Calculated properties

We ran DD-r2SCAN on a nearest-neighbor F_O–V_O pair in monoclinic hafnium oxide (#14) (in its lowest form at each charge) (remark: the pair may not be bound; not checked against measurements) and found that its transition level above valence band (+3/+2) is 3.87 eV, its pressure coefficient of the transition level's height above the valence band (+3/+2) is -11 meV/GPa and its pressure coefficient of the transition level's depth below the conduction band (+3/+2) is 19 meV/GPa. When a nearest-neighbor N_Si–V_Si pair in silicon (in its lowest form at each charge) is calculated with r²SCAN (remark: the spin is unsure), the transition level above valence band (0/-1) is 0.57 eV, the pressure coefficient of the transition level's height above the valence band (0/-1) is -45 meV/GPa and the pressure coefficient of the transition level's depth below the conduction band (0/-1) is 27 meV/GPa. We ran HISS on C on Si's site next to interstitial H in β-Si3N4 (P63/m) (net spin 1 μB at charge -2 and 0 μB at charge -3, in a metastable form at charge -3) (remark: it has rearranged away from the named sites; one charge is never the lowest (negative U); this method missed its lab check) and found that its transition level above valence band (-2/-3) is 4.98 eV and its transition level below conduction band (-2/-3) is 1.65 eV. When a vanadium-on-C substitution in zinc-blende silicon carbide is calculated with r2SCAN with HSE06 band edges (remark: less sure for a partly filled d or f shell; this method missed its lab check), the transition level above valence band (+2/+1) is 1.33 eV, the transition level below conduction band (+2/+1) is 0.90 eV, the transition level above valence band (+1/0) is 1.87 eV and the transition level below conduction band (+1/0) is 0.36 eV. We ran r²SCAN on Hg on Zr's site in monoclinic ZrO2 (P21/c) (net spin 1 μB at charge -3 and 0 μB at charge -4) (remark: one charge is never the lowest (negative U); it has rearranged away from the named sites; this method missed its lab check) and found that its transition level above valence band (-3/-4) is 2.91 eV and its transition level below conduction band (-3/-4) is 1.25 eV. When a single Ti atom adsorbed on a suspended 2H-WS2 monolayer is calculated with rev-vdW-DF2 (remark: the same atoms are lower as another defect; such values missed their lab check), the transition level above valence band (+1/0) is 1.00 eV, the transition level below conduction band (+1/0) is 0.87 eV, the transition level relative to the vacuum level (+1/0) is -4.93 eV, the transition level above valence band (0/-1) is 2.01 eV, the transition level below conduction band (0/-1) is -0.15 eV and the transition level relative to the vacuum level (0/-1) is -3.92 eV. When N occupying the oxygen site in a-InGaZnO4 (at an O site originally bonded to Ga at 1.89 Å, Zn at 2.02 Å, In at 2.18 Å) is calculated with r²SCAN (remark: a learned potential made the glass; not checked against measurements, and a related check on crystals missed; one site in one model), the transition level above valence band (+1/-1) is 0.44 eV. When the Be_Ga defect in gallium nitride (in its lowest form at each charge) is calculated with HSE (remark: not checked against measurements), the transition level above valence band (0/-1) is 0.41 eV, the pressure coefficient of the transition level's height above the valence band (0/-1) is -23 meV/GPa and the pressure coefficient of the transition level's depth below the conduction band (0/-1) is 61 meV/GPa. Measurements on GaN (P63mc) find a defect level above the valence band of 250 meV, or 0.25 eV (for Be, acceptor).